Simulation summary

According to r2SCAN+SOC, the intermetallic LaPd2Sn2(110) surface (No. 12) (thickness t = 13.0 Å) (remark: doubtful: it includes the strain energy of another functional's geometry) has a surface energy per unit area of 1.10 J/m2.

According to r2SCAN meta-GGA, a neutral molybdenum vacancy (V_Mo) in molybdenum arsenide MoAs2 (No. 36) (36-site supercell) has a near-Fermi-level density of states (DOS, window half-width ≈ 0.4 eV) of 0.286 states/eV per atom.

According to DFT (PBEsol), the strontium silver oxide SrAgO2 (No. 12) has a heat of formation of -1.54 eV/atom.

At the MACE-MPA-0 (machine-learned potential) level, intermetallic Rh2InSn (No. 139) (remark: doubtful: it relaxed to a cell whose proportions differ from the given one's by over 8%; without LO-TO splitting) shows a highest phonon wavenumber at q = 0 (without LO–TO splitting) of 148 1/cm.

At the SevenNet-0 (machine-learned potential) level, a neutral copper vacancy (V_Cu) (site 7 of 7) in intermetallic RhAuCu14 (No. 38) (relative to the pure elements, supercell of 48 atoms) shows a formation energy E_f of 0.93 eV.

According to HSE06 hybrid DFT, a (100) film of intermetallic TiCoPtGa (approx. thickness 10 Å, Al instead of the outermost Ga) has a theoretical band gap of 0.00 eV.

According to HSE06 hybrid DFT, the intermetallic Au3Sn2Bi(010) surface (No. 11) (thickness t = 6.3 Å) has a vacuum work function of 4.49 eV.

According to r2SCAN meta-GGA, Ge2 Si4 Sn1 (No. 1) has a near-Fermi-level density of states (DOS, window half-width ≈ 0.4 eV) of 0.083 states/eV per atom.

According to HSE06 hybrid DFT, Al5 As5 In2 Sb2 (No. 8) has a theoretical widest gap in the density of states around EF of 1.171 eV and a theoretical energy of the lowest unoccupied state relative to the highest occupied state of 1.171 eV.

According to DFT (PBEsol), YLuZr2Co2Ni2Al2 (Pmm2) has a heat of formation of -0.48 eV/atom.

According to AM05, the (11-20) surface of Y2BiTe (R-3m) (10.9 Å film) has a vacuum work function of 2.93 eV.

At the DFT (PBEsol) level, intermetallic Au5Ag6Cu (No. 71) shows a near-Fermi-level density of states (DOS, window half-width ≈ 0.4 eV) of 0.269 states/eV per atom.

According to SCAN+rVV10, a (110) film of intermetallic CaYIr (approx. thickness 7 Å, La instead of the outermost Ca) has a near-Fermi-level density of states (DOS, window half-width ≈ 0.2 eV) of 1.101 states/eV per atom.

According to HSE06 hybrid DFT, a neutral hafnium vacancy (V_Hf) in intermetallic Hf2PdAl3 (No. 194) (relative to the pure elements, supercell of 36 atoms) (remark: doubtful: it includes the strain energy of another functional's geometry) has a formation energy E_f of 2.52 eV.

According to r2SCAN meta-GGA, the intermetallic AgCu3(11-20) surface (No. 166) (thickness t = 4.0 Å) has a ⟨dNN⟩ of 2.461 Å, a slab thickness d between the centres of the outermost atoms of 2.976 Å and a separation of the closest pair of atoms of 2.328 Å.

At the r2SCAN meta-GGA level, neutral hydrogen in an interstitial position (H_i) in hR6-CaSi2 (24-site supercell) shows a max. displacement of host atoms of 0.175 Å.

According to TASK, the intermetallic Ni2Al5(001) surface (No. 15) (thickness t = 16.5 Å) has a vacuum work function of 4.26 eV.

At the BEEF-vdW level, intermetallic Y4Cu3Zn (No. 123) shows a near-Fermi-level density of states (DOS, window half-width ≈ 0.4 eV) of 0.795 states/eV per atom.

According to PET-OMat-S (machine-learned potential), iodine at the selenium position (I_Se) (site 3 of 5) in Mo3 Se7 Te1 V1 (No. 8) (1 in every 28 substituted) (remark: doubtful: it includes the strain energy of another functional's geometry) has a substitution energy of 0.94 eV.

According to HSE12s, the (010) surface of BaIrO5 (P-1) (11.6 Å film) (remark: doubtful: it includes the strain energy of another functional's geometry) has a surface energy per unit area of 0.31 J/m2.

At the DFT (PBEsol) level, arsenic at the antimony position (As_Sb) in calcium platinum antimonide CaPtSb (No. 62) (x_As = 12.5%) shows a near-Fermi-level density of states (DOS, window half-width ≈ 0.4 eV) of 0.386 states/eV per atom.

According to PET-OMat-S (machine-learned potential), the As1 Ga4 In1 Sb4(11-20) surface (No. 160) (thickness t = 6.5 Å) has a surface energy per unit area of 0.41 J/m2.

According to HSE06 hybrid DFT, the (110) surface of VWGeSi3 (P4mm) (9.0 Å film) (remark: doubtful: it includes the strain energy of another functional's geometry) has a surface energy per unit area of 2.35 J/m2.

According to DFT (PBEsol), bromine at the oxygen position (Br_O) (site 1 of 4) in tantalum vanadium oxide TaVO5 (No. 62) (1 in every 20 substituted) (remark: doubtful) has a total spin magnetic moment of the cell of 0.245 Bohr magnetons and a max. atomic spin moment ms of 0.068 Bohr magnetons.